Calculations on the dication [TiF2(H2O)4]²⁺ in water (octahedral, singlet) with B3LYP-D4/C-PCM with no outer waters yield a highest vibrational wavenumber in the harmonic approximation of 3797 cm-1.

Calculations on the reaction SiCl3* + H* → SiCl2* + HCl(g) (elimination from an adsorbed fragment; the group's Cl leaves with the other site's H, and its Si atom bonds to that site) at the two atoms of one dimer (Ge-SiCl3 and Ge-H) on otherwise hydrogen-terminated Si(001) 2x1 surface (2.36 nm² cell) with ωB97M-V//r²SCAN+rVV10 (remark: not checked against measurements) yield a net reaction energy to the desorbed, separated products of 2.36 eV, a reaction energy to the adsorbed products, before desorption of 2.12 eV and an energy cost of desorbing the gaseous product from the surface of 0.24 eV.

Calculations on the reaction HfCp(OMe)3 → Hf(C5H5)(OMe)2* + OMe* (HfCp(OMe)3 = (cyclopentadienyl)trimethoxohafnium) on amorphous Al2O3 with 7.2 OH per 100 Å² of surface (1.11 nm² cell) with optB88-vdW//r²SCAN+rVV10 (remark: r2SCAN+rVV10 missed its lab check on barriers; a lower path may exist; crowded by its periodic images; one patch of a glass that a learned potential made; the slab has a lower form) yield an activation barrier from the adsorbed state of 0.60 eV and a ΔETS (vs. separated reactants) of -1.37 eV.

Calculations on an Al substitutional paired with the C interstitial in Si (silicon) (in its lowest form at each charge) with r²SCAN yield a lowest of the three principal elastic dipole components, charge -1, Fermi level pinned to the VBM (positive = lattice dilation) of -4.6 eV, an intermediate principal value of the elastic dipole tensor (positive = expansive) for charge state -1, Fermi level at the VBM of 7.5 eV and a P1 in the -1 charge state for EF = Ev (elastic dipole principal values ordered P1 ≥ P2 ≥ P3, positive for dilatation of the crystal) of 18.6 eV.

With HSE06 on r²SCAN geometries, we obtain for an O atom (bonded to 1 In, 1 Ga and 1 Zn; 2.71 Å from the defect) at an O vacancy holding one H (charge +1; as H on metal; the missing O was bonded to 1 Ga and 2 Zn; nearest metals Zn at 2.1 Å, Ga at 2.2 Å, Zn at 2.5 Å, Zn at 3.3 Å and Ga at 3.8 Å) in low-density non-crystalline InGaZnO4 (mass density 5.53 g/cm³) (remark: such values missed their lab check; a learned potential made the glass; includes a lasting rearrangement of the glass) a C_Q(¹⁷O) of 5.74 MHz.

Calculations on N-vacancy defect near the interface between Si4O5N2 and Si(001) (0.4 Å into the amorphous Si4O5N2 from interface 1, at a site bonded to 3 Si) with TASK (remark: one site in one model; shallow levels aren't counted; the defect moves or rebonds away from this site) yield a stable defect charge at EF − EV = 0, with EV that of Si of 1 e and a stable charge q with the Fermi energy at the bottom of the Si conduction band of 0.00 e.

Calculations on Rh replacing Mg in MgO (magnesium oxide) with r²SCAN yield a nearest-neighbour Rh–O distance, charge state +3 of 1.98 Å, a Rh displacement from the ideal lattice site, charge state +3 of 0.01 Å, a nearest-neighbour Rh–O distance, charge state +2 of 2.01 Å, a Rh displacement from the ideal lattice site, charge state +2 of 0.01 Å, a nearest-neighbour Rh–O distance, charge state +1 of 2.09 Å and a Rh displacement from the ideal lattice site, charge state +1 of 0.01 Å.

Calculations on an O substitutional in cubic diamond (carbon) (charge -1, 1 unpaired electron, no free-carrier scattering, 1e20 defects/cm³) with HSE06 (partly with r²SCAN force constants) + T-matrix and Boltzmann transport (remark: the same calculation in r2SCAN missed its lab check on dopants that give free carriers; leaves out scattering by the defect's spin or reorientation; rough, as its spin state depends on the k-points) yield an average inverse phonon lifetime due to defects at 4 THz of 0.43 ns⁻¹, an average inverse phonon lifetime due to defects at 6 THz of 2.9 ns⁻¹, an average inverse phonon lifetime due to defects at 8 THz of 17 ns⁻¹, an average inverse phonon lifetime due to defects at 12 THz of 180 ns⁻¹, an average inverse phonon lifetime due to defects at 16 THz of 140 ns⁻¹ and an average inverse phonon lifetime due to defects at 24 THz of 110 ns⁻¹.

With r²SCAN ΔSCF on r²SCAN+rVV10 geometries, we obtain for a Ti atom (in Cl3Ti; bonded to 3 Cl, and to 2 O of the surface) of the adsorbed product of the step O-H* + TiCl4 → O-TiCl3* + HCl on hydroxylated m-HfO2(-111) slab with 2.3 singly coordinated and 2.3 bridge-bonded OH groups per nm² of surface (coverage 0.76 per nm²) (remark: its lab check passed, but had no case like this; its calibration, in a metal, may not carry over; the product may have lower forms; less sure, as electrons probably drifted into a level that the hole pulls down; less sure for a transition metal in a compound) an EB(Ti 2p3/2) (adsorbate-free surface E_vac = 0, calibrated to one experimental line) of 462.65 eV.

With B3LYP-D4/C-PCM with 12 explicit outer waters, we obtain for [La(C6H4O2)(H2O)6]+ (solvent: water) (dodecahedral, singlet, ligand bound by 2 phenolic O; ligand, in any protonation state: catecholate) a mean bond length from La to the ligand's phenolic O of 2.484 Å, a mean lanthanum–oxygen distance for inner-sphere water ligands of 2.687 Å, a total number of HBs donated to the outer solvating waters of 11 and a no. of H-bonds accepted from outer H₂O of 8.

Calculations on an O vacancy in amorphous In-Ga-Zn oxide (In:Ga:Zn = 2:1:2) (161-atom sample no. 7, Fermi level at the conduction band minimum, against ½O2) with HSE06 (relaxed in HSE06) (remark: a learned potential made the glass; not checked against measurements) yield a ΔEf of the most stable configuration among the sites, q = 0 of 2.13 eV.

Calculations on gaseous WO2H2 (name: dihydridodioxotungsten) with ωB97M-V//ωB97X-D3(BJ) yield an O 2p component of the MO emptied upon vertical ionization of 98 % and a r_rms (ionized orbital, vertical ionization) of 1.6 Å.

Calculations on O3 bound to hydroxylated monoclinic ZrO2(-111), areal density of bridging OH 4.5/nm² (coverage 0.75 per nm², intact) with r²SCAN+rVV10 yield a shortest bond length between an O atom of the adsorbate and an Zr atom of the surface of 2.43 Å, a minimum H-bond length, surface O-H···O (H···acceptor distance) of 2.18 Å and a largest change in d(O–O) from the free to the adsorbed molecule of 0.076 Å.

With r²SCAN-D4//PBE0-D3(BJ), we obtain for the gas-phase reaction SbH2(OH) → SbH2 + OH (remark: not checked against measurements) a DH_298 (bond dissociation enthalpy) of 308.0 kJ/mol.

With GGA-PBEsol, we obtain for wurtzite ZnO containing 25 at.% beryllium relative to total cations (stress-free, one quasi-random Zn36Be12O48 cell) (remark: not checked against measurements) an ε⊥(0) relative to c at fixed strain of 9.24 and a static dielectric constant along c at fixed strain of 10.41.

Calculations on an unsupported 5-cation-layer Hf0.5Zr0.5O2 (211) slab cleaved from the antipolar Pbca phase (indexed on a 10.0 × 5.2 × 5.1 Å cell, Hf and Zr in alternate planes, with 4 H2O taken up on each face per 90 Å² cell) with r²SCAN+rVV10 (remark: not checked against measurements; sensitive to the arrangement of H) yield a layer-resolved ECoN, cation layer 1 from the higher-E_vac surface of 6.5, a layer-resolved ECoN, cation layer 2 from the higher-E_vac surface of 6.8, a layer-resolved ECoN, cation layer 3 from the higher-E_vac surface of 6.9, a layer-resolved ECoN, cation layer 4 from the higher-E_vac surface of 6.8 and a layer-resolved ECoN, cation layer 5 from the higher-E_vac surface of 6.5.

Calculations on the metathesis reaction TaCl5 + AlH3 → TaHCl4 + AlH2Cl in the gas phase with PW6B95-D3(BJ)//ωB97X-D3(BJ) (remark: not checked against measurements) yield an enthalpy change from reactants to products at 298 K of -39.8 kJ/mol.

Calculations on gaseous (SiF3)2O (name: hexafluorodisiloxane) with ωB97M-V//ωB97X-D3(BJ) (remark: the ion is at best metastable) yield a Si(3s) character of the attached electron's orbital at the anion's equilibrium geometry of 34 %, a Si(3p) character of the attached electron's orbital at the anion's equilibrium geometry of 28 %, a F(2p) character of the attached electron's orbital at the anion's equilibrium geometry of 14 %, an O(2p) character of the attached electron's orbital at the anion's equilibrium geometry of 12 %, a residual weight of the relaxed anion's extra-electron orbital after projecting out the occupied free-atom shells of 10 % and a root-mean-square radius of the excess electron's orbital at the optimized anion geometry of 1.7 Å.

Calculations on the reactant complex of the gas-phase protolysis MoH2Cp2 + HCOOH → MoH(HCOO)Cp2 + H2 (singlet) with ωB97X-D3(BJ) yield a S − ΣS(free reactants) at 298 K, 1 bar of -151.4 J/(mol K) and a sum of Hirshfeld charges on the atoms of the first reactant of 0.08 e.

Calculations on a surface Si atom (bonded to 3 O, and to O of the adsorbate; 1.5 Å below the adsorbate-free surface's top heavy atom) beside reacted O2 (turned into CH3O2 (with CH3 from the slab, on Si)) on am-SiO2 with a surface concentration of 4.1 Si-CH3 moieties per nm² (coverage 0.69 per nm²) with r²SCAN+rVV10 (remark: one small patch, and a learned potential made the glass; other products may be lower) yield a smallest bond length d(Si–O) of 1.61 Å, a longest Si-O bond distance of 1.65 Å and a d(Si–O_ads) of 1.66 Å.

With r²SCAN with HSE06 band edges, we obtain for the Mo interstitial in hawleyite (cadmium sulfide) (in the growth that favours it most, with chemical potentials relative to the elements of 0 eV for Mo) (remark: a lower state may be missing; an unsure finite-size correction; not checked against measurements) a defect formation energy of the +4 charge state for EF at the valence band edge of -0.69 eV, a defect formation energy of the +3 charge state for EF at the valence band edge of -0.37 eV and a defect formation enthalpy with the Fermi energy at midgap of 2.79 eV.

With ωB97X-D3(BJ), we obtain for gaseous HiPr-fmd⁺ (doublet, cation of: N,N'-diisopropylformamidine) a lowest integrated Hirshfeld spin density on a single CH3 group of 0.04, a Hirshfeld spin pop. per CH3 group (max) of 0.05, a lowest integrated Hirshfeld spin density on a single CH group of -0.02, a Hirshfeld spin pop. per CH group (max) of 0.04, a Hirshfeld-integrated spin density on the N atom without attached H of 0.48 and a Hirshfeld group spin population ρ_spin(NH) of 0.35.

Calculations on the Ruddlesden–Popper (RP) compound Sr3Ti2O7 ((001) film clamped to the lattice of LaNiO3, space group Ccce, the ideal Ruddlesden-Popper cell's axes a ≤ b, single domain at 0 K and fixed strain) with LDA (remark: the same calculation in r2SCAN+rVV10 missed its lab check) yield a ⟨εs⟩ of 50.8, a static dielectric constant εs normal to the film plane of 32.8, a static dielectric constant ε0 in the a direction of 59.8, a static dielectric constant along b of 59.8 and a c-axis static dielectric constant of 32.8.

With RPBE//rev-vdW-DF2, we obtain for AlCl4(a) → AlCl3(a) + Cl(a) on the Al-terminated (110) face of Al3Ta an Ea from the adsorbed reactant of 0.03 eV.

With r²SCAN, we obtain for oxygen vacancy in amorphous In–Ga–Zn–O (In:Ga:Zn = 2:1:1) (171-atom sample no. 5) (remark: a learned potential made the glass; not checked against measurements; the RPA puts such levels lower in energy; corrected for the glass's own relaxation) an Ec − E(+2/0), lowest-energy site for each charge state of -0.10 eV.

With rev-vdW-DF2, we obtain for the band of the bend of GeH bonded to three Ge (10 modes per cell) at the reacting site before the step Ge-H* + Hf(NEtMe)4 → Ge-Hf(NEtMe)3* + HNEtMe on Ge(100)-(2×1):H with one H bonded to each Ge of every dimer (1.3 nm² cell) (remark: not checked against measurements) an IR intensity per cell with the field normal to the surface of 1.4 km/mol.

Calculations on an In atom (with a share of the trapped electrons; neighbours O at 2.14, 2.24, 2.37, 2.41 and 2.47 Å; nearest metal In at 2.72 Å; 2.52 Å from the defect) at an O vacancy holding one H (charge -1; as H on metal; the missing O was bonded to 2 In and 2 Ga; nearest metals Ga at 1.9 Å, Ga at 2.4 Å, In at 2.5 Å, In at 2.6 Å and In at 2.7 Å) in indium gallium oxide (amorphous, 1 In per 2 Ga) with HSE06 ΔSCF on r²SCAN geometries (remark: not checked against measurements; a learned potential made the glass; metals trap two of the electrons, and in HSE06 such forms are almost never as stable as charge +1; without the cell's charged background, about 0.2 eV higher per unit of positive charge) yield an In 3d core-level binding energy shift relative to the In average in the defect-free film of 0.05 eV.

With HISS + transition-state theory with a kT/h prefactor, we obtain for the Si dangling bond with one Ge, one O and one Si neighbour near the interface of HfO2/SiO2 on (001)-oriented Si0.75Ge0.25 strained to Si (0.6 Å into the Si0.75Ge0.25 from interface 1, the upper (001) face of Si0.75Ge0.25 against SiO2, total charge +1, reaction: Si-H + H on an anion → bare Si + H2) (remark: one path at one site in one model; the reactants have a lower arrangement; the same calculation in HSE06 missed its lab check) a common logarithm of the forward rate coefficient in s⁻¹, with zero-point correction, at 125 °C of 10.1 and a common logarithm of the forward rate coefficient in s⁻¹, with zero-point correction, at 400 °C of 11.5.

With harmonic transition-state theory on RPBE//rev-vdW-DF2, we obtain for W(CO)4(a) → W(CO)3(a) + CO(a) on the tungsten (110) surface (remark: the barrier may be far too high, as the path may not begin at the reactant's lowest pose) a log10 of the forward rate constant in s⁻¹ at 200 °C of 5.5, a log10 of the forward rate constant in s⁻¹ at 300 °C of 6.8, a log10 of the forward rate constant in s⁻¹ at 400 °C of 7.6 and a log10 of the site-normalized backward rate constant in s⁻¹ at unit coverages, 300 °C of 9.4.

With detailed balance with unit sticking on optB88-vdW//rev-vdW-DF2, we obtain for IrF4 adsorbed on the Ir (211) facet (remark: the same calculation in rev-vdW-DF2 missed its lab check on binding energies; some starts fell apart, so it may be short-lived) a log10 k_des (s⁻¹) at 200 °C of -18.3, a log10 k_des (s⁻¹) at 300 °C of -12.2 and a log10 k_des (s⁻¹) at 400 °C of -7.9.

With harmonic transition-state theory on r²SCAN+rVV10//rev-vdW-DF2, we obtain for the breakup of surface-bound H2O into an adsorbed OH fragment and one hydrogen adatom on the scandium/silicon-terminated (010) face of ScSi (c the shortest axis, b the longest) (remark: the same calculation in rev-vdW-DF2 missed its lab check on barriers) a log10 of the forward rate constant in s⁻¹ at 200 °C of 8.3, a log10 of the forward rate constant in s⁻¹ at 300 °C of 9.0, a log10 of the forward rate constant in s⁻¹ at 400 °C of 9.6, a log10 of the site-normalized backward rate constant in s⁻¹ at unit coverages, 300 °C of -3.2 and a log10 γ at 300 °C, γ = reaction probability per gas-surface collision of 0.0.

With HISS, we obtain for an O vacancy near the interface between monoclinic HfO2(001) and amorphous SiO2, HfO2 on top (2.0 Å into the amorphous SiO2 from interface 1, at a site bonded to 2 Si) (remark: one site in one model; shallow levels aren't counted; a nearby site is lower; a lower state of another sort isn't counted) a favoured charge state with the Fermi level at the valence band edge of monoclinic HfO2 of 2 e and a stable charge state at EF = E_CBM of monoclinic HfO2 of 0.00 e.